First-principles data

| compound | symmetry | theory | remark | top zone-centre optical mode [cm-1] |
|---|---|---|---|---|
| CaGa | Cmcm | DFT-r2SCAN | without LO-TO splitting | 214 |
| CuCdF₄ | #140 | DFT-r2SCAN | without LO-TO splitting | 504 |
| Ag4GeP10 | R3m | DFT-r2SCAN | without LO-TO splitting | 495 |
| VB4O7 | Cmcm | r2SCAN+U | without LO-TO splitting | 1182 |
| Ag₂Zn₂TeO₆ | #12 | DFT-r2SCAN | without LO-TO splitting | 667 |
| K₂Pt | #225 | DFT-r2SCAN | without LO-TO splitting | 119 |
| Ge7Si9 | Pm | DFT-r2SCAN | without LO-TO splitting | 492 |
| HfSnSe₄ | #12 | r2SCAN+rVV10 | without LO-TO splitting | 236 |